- gaseous TiCl2(OMe)2, name: dichlorodimethoxotitanium: ωB97M-V//ωB97X-D3(BJ) Ti-centred 3d character of the orbital holding the additional electron in the structurally relaxed anion 76 %, Cl-centred 3p character of the orbital holding the additional electron in the structurally relaxed anion 12 %, proportion of the additional electron's orbital in the relaxed negative ion not described by the free atoms' occupied shells 9 %, root-mean-square (RMS) radius of the orbital occupied by the extra electron in the geometry-optimized anion 1.3 Å
- gaseous Ti(NMe2)3, name: tris(dimethylamido)titanium: ωB97M-V//ωB97X-D3(BJ) (remark: a ground state's spin is unsure) Ti-centred 3d character of the orbital holding the additional electron in the structurally relaxed anion 74 %, Ti-centred 4s character of the orbital holding the additional electron in the structurally relaxed anion 13 %, proportion of the additional electron's orbital in the relaxed negative ion not described by the free atoms' occupied shells 7 %, root-mean-square (RMS) radius of the orbital occupied by the extra electron in the geometry-optimized anion 1.6 Å
- gaseous TiH4, name: titanium tetrahydride: ωB97M-V//ωB97X-D3(BJ) Ti-centred 3d character of the orbital holding the additional electron in the structurally relaxed anion 95 %, proportion of the additional electron's orbital in the relaxed negative ion not described by the free atoms' occupied shells 5 %, root-mean-square (RMS) radius of the orbital occupied by the extra electron in the geometry-optimized anion 1.0 Å
- gaseous TiF3(OH), name: trifluoro(hydroxo)titanium: ωB97M-V//ωB97X-D3(BJ) Ti-centred 3d character of the orbital holding the additional electron in the structurally relaxed anion 74 %, F-centred 2p character of the orbital holding the additional electron in the structurally relaxed anion 10 %, proportion of the additional electron's orbital in the relaxed negative ion not described by the free atoms' occupied shells 10 %, root-mean-square (RMS) radius of the orbital occupied by the extra electron in the geometry-optimized anion 1.1 Å